titanium tantalum vanadium silicide (TiTaVSi6) in P2, No. 3 by SCAN -> DOS within ~0.2 eV of E_F 0.274 states/eV per atom
hcp Mg by PBEsol -> DOS within ~0.2 eV of E_F 0.411 states/eV per atom, mean Fermi velocity ⟨v_F⟩ 9.907 10⁵ m/s
rhodium platinum oxide (RhPtO4) in Cmmm, No. 65 by PBEsol (remark: doubtful: the average over energy may be far from the value at the Fermi level itself, and can even change the other way) -> DOS within ~0.2 eV of E_F 0.649 states/eV per atom
LiAgH2O2 in Pm by PBE -> DOS within ~0.2 eV of E_F 0.024 states/eV per atom
WMoC in P3m1 by MS2 -> DOS within ~0.2 eV of E_F 0.463 states/eV per atom, mean Fermi velocity ⟨v_F⟩ 6.606 10⁵ m/s
TaSi3C4 in Cm, +1% biaxial strain in the (100) plane by AM05 -> DOS within ~0.2 eV of E_F 0.202 states/eV per atom
copper cobalt gallium oxide (CuCo2GaO4) in C2/m, No. 12, biaxially strained by +2.4% in the (100) plane by LDA -> DOS within ~0.2 eV of E_F 0.298 states/eV per atom, elastic strain energy 9.780 meV per atom, ⟨σ_∥⟩ (tension positive) 6.794 GPa
CuCdInO3 in P3m1 by LDA (VWN) -> DOS within ~0.2 eV of E_F 0.364 states/eV per atom
intermetallic MnPtCoNi5 in Pmmm, No. 47 by PBE -> DOS within ~0.2 eV of E_F 1.280 states/eV per atom, spin polarization P close to the Fermi level -31.38 %, largest atomic spin magnetic moment 3.081 μ_B
white tin (Sn) by MS2 -> DOS within ~0.2 eV of E_F 0.449 states/eV per atom, mean Fermi velocity ⟨v_F⟩ 13.22 10⁵ m/s
Sc3NiC4 in Immm by PBE -> DOS within ~0.2 eV of E_F 0.288 states/eV per atom
Nb2Se5 in I4/mmm, at 2 GPa by GFN1-xTB (tight binding) (remark: doubtful: it relaxed to a cell whose proportions differ from the given one's by over 8%) -> DOS within ~0.2 eV of E_F 0.898 states/eV per atom
tin silicide (SnSi3) in P3m1, No. 156, lattice fixed to that of GeSi3 by LDA -> DOS within ~0.2 eV of E_F 0.091 states/eV per atom
rutile-type IrO2, biaxially strained by -2.25% in the (001) plane by PBE -> DOS within ~0.2 eV of E_F 0.455 states/eV per atom
intermetallic MnFeCo3Pt3 in Pmmm, No. 47 by LDA (remark: doubtful) -> DOS within ~0.2 eV of E_F 1.489 states/eV per atom
intermetallic CoAgSn8 in C222, No. 21 by r2SCAN -> DOS within ~0.2 eV of E_F 0.370 states/eV per atom
tungsten nitride (WN) in P6_3/mmc, No. 194 by PBEsol -> DOS within ~0.2 eV of E_F 0.628 states/eV per atom, mean Fermi velocity ⟨v_F⟩ 4.625 10⁵ m/s, VRH shear modulus G 120.3 GPa, aggregate Young's modulus Y (VRH) 327.5 GPa, C11 607.3 GPa, C12 275.2 GPa [expt.: WN (phase not stated): Young's modulus = 390 GPa (single crystal)]
lanthanum nickel phosphide (LaNi2P2) in I4/mmm, No. 139 by PBEsol -> DOS within ~0.2 eV of E_F 0.365 states/eV per atom
D022 NbPd3 in I4/mmm, +1.6% biaxial strain in the (100) plane by PBE -> DOS within ~0.2 eV of E_F 0.499 states/eV per atom, mean Fermi velocity ⟨v_F⟩ 4.416 10⁵ m/s, elastic strain energy 5.090 meV per atom, ⟨σ_∥⟩ (tension positive) 3.239 GPa
intermetallic LuCoGa5 in P4/mmm, No. 123, -1% axial strain in the [001] direction by PBE -> DOS within ~0.2 eV of E_F 0.305 states/eV per atom, elastic strain energy 0.753 meV per atom, uniaxial stress σ (positive in tension) -1.385 GPa
intermetallic Ti3Ni3Al2 in Pm, No. 6, biaxially strained by +2% in the (001) plane by PBEsol -> DOS within ~0.2 eV of E_F 0.948 states/eV per atom, elastic strain energy 5.807 meV per atom, ⟨σ_∥⟩ (tension positive) 3.267 GPa
delta′-Ti2N, under an applied pressure of 5 GPa by PBE -> DOS within ~0.2 eV of E_F 0.424 states/eV per atom
TaSn2S4Se2 in P3m1, No. 156 by PBE+D3(BJ) -> DOS within ~0.2 eV of E_F 0.260 states/eV per atom
K2WF4Cl2 in P4/mmm, No. 123 by PBE -> DOS within ~0.2 eV of E_F 0.902 states/eV per atom
Rb2Sn2H5Br in P4/mmm, on the lattice of Rb2Pb2H5Br by r2SCAN (remark: doubtful) -> DOS within ~0.2 eV of E_F 0.051 states/eV per atom
iron zirconium silicide (Fe2ZrSi2) in I4/mmm, No. 139, biaxially strained by -1.2% in the (001) plane by LDA -> DOS within ~0.2 eV of E_F 0.894 states/eV per atom
lithium aluminum zirconium oxide (LiAlZr2O6) in P4/mmm, No. 123 by PBEsol (remark: doubtful) -> DOS within ~0.2 eV of E_F 0.094 states/eV per atom
cobalt silicide (CoSi) in P6_3/mmc, No. 194 by TPSS -> DOS within ~0.2 eV of E_F 0.486 states/eV per atom
rock-salt LaSe in Fm-3m, at 3 GPa by PBEsol -> DOS within ~0.2 eV of E_F 0.557 states/eV per atom, mean Fermi velocity ⟨v_F⟩ 7.281 10⁵ m/s
TlGaBi2 in P4/mmm by r²SCAN+rVV10 -> DOS within ~0.2 eV of E_F 0.565 states/eV per atom
chromium telluride (CrTe2), freestanding sheet, ΔL/L_0 = +4% along the in-plane direction orthogonal to a shortest lattice vector, other dimensions clamped by PBE -> DOS within ~0.2 eV of E_F 0.583 states/eV per atom, spin polarization P close to the Fermi level 65.08 %, largest atomic spin magnetic moment 2.932 μ_B
GaAl2N2As in I-4m2 by PBE+D3 -> DOS within ~0.2 eV of E_F 0.140 states/eV per atom